compound; space group; system; method; surface energy [J/m²]
Ti2NbSn(0 0 1); Cmcm, no. 63; film 7.1 angstroms in thickness; DFT (PBEsol); 1.94